Calculated properties

orthorhombic MnCaO$_{3}$, start: r²SCAN by DFT (r2SCAN) => band gap of the r2SCAN run from which G0W0 starts 1.35 eV
tetragonal Pd$_{4}$CuO$_{5}$ (P4$_{2}$/m), gap: HSE06, wavelength: 365, period: 100, width: 30, height: 150 by Meep, on r2SCAN+U => wire-grid extinction ratio at 365 nm 18.7 dB, wire-grid transmittance at 365 nm 66 %
rhombohedral Ni$_{10}$Si$_{3}$O$_{16}$ (R$\bar{3}$m), compare: mixture by BEEF-vdW => formation energy in BEEF-vdW -1.311 eV per atom, spread of the formation energy over BEEF-vdW's ensemble 0.220 eV per atom, spread of the energy above the mixture of its competing phases 15 meV per atom, share of the ensemble in which it lies below the mixture of its competing phases 6 %
paraelectric TaLiO$_{3}$ by r2SCANh (remark: without LO-TO splitting) => highest zone-center phonon 932 cm⁻¹
MgAlB4 (Cmmm) by r²SCAN => root-mean-square Fermi velocity 11.23 10⁵ m/s
tetragonal Rh$_{2}$BaB$_{2}$ (I4/mmm) by r²SCAN => magnetic moment 0.0 μB per atom
rhombohedral Hf$_{7}$Sr$_{2}$O$_{16}$ (R$\bar{3}$) by r²SCAN => bulk modulus 197 GPa
orthorhombic ZnHgSi$_{2}$As$_{4}$ (P222$_{1}$) by HSEsol => magnetic moment 0.0 μB per atom
trigonal Mg$_{2}$CaH$_{6}$ (P$\bar{3}$1m) by HSE06 => volume 12 Å³ per atom
beta-Ta$_{3}$Ge by GGA-PBEsol => density 15.06 g/cm³, energy above competing phases -31 meV/atom, states at Fermi level 0.54 per eV per atom; vs expt.: Ta3Ge (Fe3P type, I-4): density 14.83 g/cm³ (X-ray density, X-ray powder diffraction)
FeSbO4 (Cmmm), temperature: 300, grain: 20 by r2SCAN+U (remark: without scattering by spins) => lattice thermal conductivity in its best direction at 300 K by the Boltzmann equation in r2SCAN+U 42.15 W/(m K), mean lattice thermal conductivity with one isotope of each element at 300 K by the Boltzmann equation in r2SCAN+U 30.02 W/(m K), lattice thermal conductivity along a at 300 K by the Boltzmann equation in r2SCAN+U 28.32 W/(m K), lattice thermal conductivity along b at 300 K by the Boltzmann equation in r2SCAN+U 18.93 W/(m K), lattice thermal conductivity along c at 300 K by the Boltzmann equation in r2SCAN+U 42.15 W/(m K)
hexagonal Al$_{3}$Zr$_{3}$C$_{5}$ (P6$_{3}$/mmc), wavelength: 690, thickness: 10 by r2SCAN+rVV10, from the optical spectrum => plasma energy of the free electrons 3.47 eV
tetragonal BeZnTe$_{2}$ (I$\bar{4}$2d) by r²SCAN => computed band gap 2.4 eV
Ni5PdS4 (C2), spin-orbit: if heavy by phonons alone in r2SCAN, at 300 K => phonon-limited resistivity at 300 K in r2SCAN, with any correction for spin-orbit coupling 38.66 μΩ cm, mean free path of electrons at 300 K in r2SCAN, with any correction for spin-orbit coupling 8.1 nm
rhombohedral LaN₄NaZr₂ (R3̄m), temperature: 300, bands: hse06, carriers: electrons, doping: 19 by strained cells' stresses (r2SCAN) => longitudinal modulus, as AMSET was given it 223 GPa
monoclinic HfPtTe$_{4}$ (P2$_{1}$/m) by vdW-DF3-opt2 => magnetic moment 0.0 μB per atom
cubic Y$_{4}$As$_{3}$Se (Pm$\bar{3}$m) by r²SCAN => bulk modulus 84 GPa
Ga3Se2S (C2/m) by r2SCAN+rVV10 => magnetic moment 0.0 μB per atom
delafossite FeCuO$_{2}$, gap: HSE06, wavelength: 589, thickness: 30 by r2SCAN+U => computed Kane energy of the transition across the least direct gap 0.27 eV
hexagonal Pt$_{6}$TiHf (P6$_{3}$/mmc) by r2SCAN with the coupling to phonons => Sommerfeld coefficient γ in r2SCAN 2.09 mJ/(mol K²)
cubic La2O3 (Ia-3) by r2SCAN, under hydrostatic pressure => bulk modulus under hydrostatic pressure 119 GPa
monoclinic MgCo$_{2}$As$_{2}$O$_{8}$ (C2/m) by r2SCAN+U => shear modulus 69 GPa, Young's modulus 179 GPa
monoclinic AlY$_{2}$TeSeBr$_{3}$Cl$_{2}$ (C2) by r²SCAN => computed band gap 3.0 eV
orthorhombic Mg$_{2}$LiGeO$_{3}$N (Pmn2$_{1}$) by HSE06 => magnetic moment 0.0 μB per atom